{"compound": "intermetallic CoCu₂In₂", "space_group": "P3m1, #156", "system": "at 4 GPa", "method": "PBEsol+SOC", "remark": "doubtful", "highest spin magnetic moment among all atomic sites [μB]": 0.213}
{"compound": "lanthanum iridium oxide (La₆IrO₁₂)", "space_group": "R3̄, #148", "system": "+2.4% axial strain along [0001] at fixed cross-section", "method": "r2SCAN+D3(BJ)-ATM", "highest spin magnetic moment among all atomic sites [μB]": 1.405, "strain energy Es [meV/atom]": 5.637, "applied uniaxial stress (σ > 0 for tension) [GPa]": 4.515}
{"compound": "lead manganese iodide (PbMn₂I₆)", "space_group": "C2/m, #12", "method": "PBEsol0", "highest spin magnetic moment among all atomic sites [μB]": 4.705}
{"compound": "AuO2F6", "space_group": "P-1", "system": "at 2 GPa", "method": "vdW-DF-C09", "highest spin magnetic moment among all atomic sites [μB]": 0.504}
{"compound": "rhombohedral BiFeO₃", "method": "mBJ", "highest spin magnetic moment among all atomic sites [μB]": 4.003, "experiment": "ordered moment = 3.7 μB (perovskite, for Fe, neutron diffraction)"}
{"compound": "zinc nickel oxide (Zn₅NiO₆)", "space_group": "C2/m, #12", "method": "HSE06", "highest spin magnetic moment among all atomic sites [μB]": 1.733}
{"compound": "barium ruthenium indium oxide (Ba₂RuInO₆)", "space_group": "Fm3̄m, #225", "method": "HSE06", "remark": "not the ground state", "highest spin magnetic moment among all atomic sites [μB]": 1.826, "Hill-averaged Poisson ratio": 0.268, "longitudinal sound velocity vl (polycrystalline) [km/s]": 6.205, "shear sound speed (polycrystalline) [km/s]": 3.494, "θD from the mean sound velocity [K]": 483.5}
{"compound": "BaErB₂O₆", "space_group": "R3̄, #148", "method": "r2SCAN", "highest spin magnetic moment among all atomic sites [μB]": 3.265}
{"compound": "Ni₂As₂O₇", "space_group": "C2/m, #12", "system": "at 15 GPa", "method": "HSE06", "highest spin magnetic moment among all atomic sites [μB]": 1.755}
{"compound": "nickel niobium oxide (NiNb₂O₆)", "space_group": "C2/m, #12", "method": "r2SCAN", "highest spin magnetic moment among all atomic sites [μB]": 1.693}
{"compound": "Sr2CoZnO2Se2", "space_group": "P3m1", "system": "-1% uniaxial strain along [11-20]", "method": "r2SCAN", "remark": "not the ground state", "highest spin magnetic moment among all atomic sites [μB]": 2.336, "strain energy Es [meV/atom]": 0.543, "applied uniaxial stress (σ > 0 for tension) [GPa]": -0.852}
{"compound": "Eu₄MgSe₂Te₃", "space_group": "R3m, #160", "method": "HSE06", "highest spin magnetic moment among all atomic sites [μB]": 6.955}